zinc-blende GaAs (F-43m), Ga on As's site, net spin 3 μB at charge +1 and 2 μB at charge 0 by HSE06 + one-dimensional multiphonon theory (remark: the spin is unsure; such values missed their lab check badly, and real capture can be far faster) -> direct nonradiative multiphonon hole capture cross section at T = 300 K, initial charge state 0 1.9e-14 cm², direct nonradiative multiphonon hole capture cross section at T = 150 K, initial charge state 0 2.2e-14 cm², direct nonradiative multiphonon hole capture cross section at T = 450 K, initial charge state 0 1.5e-14 cm², hole capture coefficient Cp at 300 K by direct multiphonon capture, initial charge state 0 2.8e-07 cm³/s, apparent activation energy Eσ for hole capture at charge 0, from the cross-section near 300 K -0.01 eV
rutile GeO2, V_Ge center, net spin 2 μB at charge 0 and 1 μB at charge -1 by DD-r2SCAN + one-dimensional multiphonon theory with HSE06 coupling (remark: the same atoms are lower as another defect; other routes probably dominate; such values missed their lab check badly, and real capture can be far faster) -> direct nonradiative multiphonon hole capture cross section at T = 300 K, initial charge state -1 3.3e-22 cm²
zinc-blende GaP (F-43m), Os on Ga's site, net spin 2 μB at charge -1 and 3 μB at charge -2 by HSE06 + one-dimensional multiphonon theory (remark: the spin is unsure; such values missed their lab check badly, and real capture can be far faster) -> electron-capture cross section of the -1 charge state at 300 K, direct multiphonon process 5.2e-17 cm², electron-capture cross section of the -1 charge state at 150 K, direct multiphonon process 1.1e-17 cm², electron-capture cross section of the -1 charge state at 450 K, direct multiphonon process 1e-16 cm², Cn (300 K, direct multiphonon capture, defect charge q = -1 before capture) 9.8e-10 cm³/s, Ea of the electron capture cross section around 300 K, defect initially in charge state -1 0.05 eV
4H-SiC, V_Si-As_Si associate, on the hexagonal site of Si and the quasi-cubic site of Si, net spin 2 μB at charge +1 and 3 μB at charge 0, in a metastable form at charge +1 by HSE06 + one-dimensional multiphonon theory (remark: the same atoms are lower as another defect; may be a broken-symmetry spin state; the spin is unsure; such values missed their lab check badly, and real capture can be far faster) -> direct nonradiative multiphonon hole capture cross section at T = 300 K, initial charge state 0 6.4e-17 cm², direct nonradiative multiphonon hole capture cross section at T = 150 K, initial charge state 0 6.2e-17 cm², direct nonradiative multiphonon hole capture cross section at T = 450 K, initial charge state 0 8.2e-17 cm², hole capture coefficient Cp at 300 K by direct multiphonon capture, initial charge state 0 5.8e-10 cm³/s, apparent activation energy Eσ for hole capture at charge 0, from the cross-section near 300 K 0.01 eV
wurtzite ZnO (P63mc), Pt on Zn's site, net spin 1 μB at charge +1 and 0 μB at charge 0 by DD-r2SCAN + one-dimensional multiphonon theory with HSE06 coupling (remark: the spin is unsure; near or past the s-wave limit, so it only shows fast capture; such values missed their lab check badly, and real capture can be far faster) -> electron-capture cross section of the +1 charge state at 300 K, direct multiphonon process 2.8e-13 cm²
GaN, V_Ga-P_N associate, net spin 1 μB at charge -2 and 0 μB at charge -3 by r2SCAN + one-dimensional multiphonon theory with HSE06 coupling (remark: the same atoms are lower as another defect; one charge would lose its carrier to a band; such values missed their lab check badly, and real capture can be far faster) -> electron-capture cross section of the -2 charge state at 300 K, direct multiphonon process 1.6e-22 cm²
HfO2 (Pca21), N on O's site, on the O site with 3 Hf neighbours at a mean 2.10 Å, net spin 1 μB at charge +4 and 0 μB at charge +3 by DD-r2SCAN + one-dimensional multiphonon theory with HSE06 coupling (remark: it has rearranged away from the named sites; one charge is never the lowest (negative U); the repulsion is overstated; such values missed their lab check badly, and real capture can be far faster) -> direct nonradiative multiphonon hole capture cross section at T = 300 K, initial charge state +3 8.9e-20 cm²
ZnSe, Au_Zn center, net spin 2 μB at charge +1 and 1 μB at charge 0 by DD-r2SCAN + one-dimensional multiphonon theory with HSE06 coupling (remark: from an extrapolated curve; near or past the s-wave limit, so it only shows fast capture; such values missed their lab check badly, and real capture can be far faster) -> direct nonradiative multiphonon hole capture cross section at T = 300 K, initial charge state 0 5.3e-14 cm²